DFT results

With DFT (r2SCAN), we obtain for a Sr-for-K substitution (Sr_K) (site 1 of 4) in monoclinic K6BiSbS8 (Cm) (x_Sr = 16.7%) a net spin magnetisation per cell of 1 Bohr magnetons and a largest local magnetic moment (spin contribution) of 0.149 Bohr magnetons. Calculations on orthorhombic Al2O3(010) (Pnnm) (14.6 Å thick film) with DFT (r2SCAN) (remark: doubtful: it includes the strain energy of another functional's geometry) yield a γ_surf of 1.83 J m-2. Measurements on Al2O3 (phase not stated) find a mean surface energy of 0.905 J/m² (face). Calculations on trigonal HfZr2CN2 (P3m1) with DFT (r2SCAN) yield a lattice constant a of 3.258 Å and a unit-cell edge length c of 7.974 Å. With DFT-PBEsol, we obtain for MgPt2Al (P21) a formation enthalpy of -0.86 eV per atom. With DFT-PBEsol, we obtain for neutral antisite W on the Nb sublattice (W_Nb) in orthorhombic NbW2Si6 (C222) (36 atoms per supercell, pure elements as reference) a ΔE_f of 0.90 eV. Calculations on a Ga-for-Si substitution (Ga_Si) in alpha-quartz SiO2 (x_Ga = 11.1%) with LAK yield a net spin magnetisation per cell of 1 Bohr magnetons and a largest local magnetic moment (spin contribution) of 0.202 Bohr magnetons. Calculations on a free-standing 2D crystal of rhombohedral BiSbTe3 (R3m) (number of layers: 1) with PET-MAD-S 1.6+D3(BJ) (machine-learned potential) yield a cleavage energy E_cl of 0.35 J m-2. With DFT-PBE, we obtain for the (001) surface of ZnSnO3 (C2/m) (18.0 Å film) a mean distance to the closest neighbouring atom of 1.974 Å, a height difference between the highest and lowest nuclei in the film of 16.65 Å and a shortest interatomic distance d_min of 1.891 Å.